Simulation summary

crystal  space group  case  theory  remark  result
single Hf atom on freestanding 1H-WSe2 monolayer with two adjacent Se vacancies in the top Se layer  -  -  rev-vdW-DF2 on r2SCAN+rVV10 geometries  the same calculation in r2SCAN+rVV10 missed its lab check  binding energy at the most stable site, relative to the free atom (positive = bound) 6.46 eV; energy at the penetration transition state, referenced to the free atom -2.17 eV; energy of the lowest-energy site referenced to the adatom on the pristine sheet -4.82 eV; energy of the penetration transition state referenced to the adatom on the pristine sheet -0.53 eV
aluminum  Fm-3m  Cu-F pair (Cu on Al's site and F off-centre on a vacant Al site), 108-site cell, d_pair = 4.51 Å, site-to-site distance 4.88 Å, 1 host neighbor in common, CN(F–Al) = 3  RPBE on rescaled r2SCAN geometries  the same calculation in r2SCAN missed its lab check on indium's pairs in Cu and Ag; may include binding to the vacancy beside F; may not be converged with the k-mesh  binding energy (positive for attraction) 0.028 eV
ruthenium  P63/mmc  C-S pair (interstitial C and S on Ru's site), 96-site supercell, pair distance 3.68 Å, no shared host neighbors, C coordinated to 6 Ru  RPBE on rescaled r2SCAN geometries  not checked against measurements; the interaction reaches far, so further shells and periodic images may matter  binding energy (positive for attraction) 0.216 eV
molybdenum  Im-3m  Ru-Ru pair (Ru on Mo's site), supercell of 108 sites, pair 2.92 Å apart on sites 2.73 Å apart, no host atom adjacent to both  RPBE on rescaled r2SCAN geometries  the same calculation in r2SCAN missed its lab check on indium's pairs in Cu and Ag  binding energy (positive for attraction) 0.113 eV